First-principles data

compound & space group & functional & result \\
\hline
orthorhombic Sc5Sb2P & #62 & DFT-r2SCAN & electrons per atom (filled shells, P 3p) 4.1; band centre from the Fermi level (filled shells, P 3p) -3.65 eV \\
tetragonal Ti2MoTc3 & #123 & DFT-r2SCAN & interband ε2 (0.5 eV) 35; interband ε2 (0.75 eV) 33; interband ε2 (1 eV) 34; interband ε2 (1.25 eV) 32; interband ε2 (1.5 eV) 47; interband ε2 (2 eV) 31 \\
tetragonal Cs2ThI2Br4 & #139 & DFT-HSE06 & calculated band gap 4.48 eV \\
monoclinic C2H6OS & #14 & r2SCAN+rVV10 & nearest neighbours (C–H) 1.09 Å; nearest neighbours (O–S) 1.51 Å \\
tetragonal Sr2ScIr4Sn3 & #115 & DFT-r2SCAN & wavelength (dip in reflectance) 520 nm; reflectance (dip in reflectance) 42 % \\
monoclinic Ca5Ge5Si2 & #12 & DFT-r2SCAN & reflectance (450 nm) 47 %; reflectance (550 nm) 47 %; reflectance (633 nm) 48 %; reflectance (650 nm) 48 % \\
orthorhombic Ca4Pd3Ag & #25 & DFT-r2SCAN & field gradient Vzz (Ag) 7.56 ×10²¹ V/m²; field gradient's asymmetry (Ag) 0.39 \\
monoclinic La4PdGa & #15 & DFT-r2SCAN & absorption of a small sphere in water (400 to 700 nm) 19 μm²/μm³; absorption of a small sphere in water (700 to 1350 nm) 4.1 μm²/μm³ \\